Formula & Space group & Method & Result \\
\hline
CsI$_6$K$_2$Y & R3, #146 & CAM-B3LYP & calculated widest gap near the Fermi level 7.612 eV; calculated gap between filled and empty levels 7.612 eV \\
tetragonal CaMnRhP2 & No. 119 & MS-B86bl & density of states within about 0.2 eV of the Fermi level 0.397 states/eV per atom \\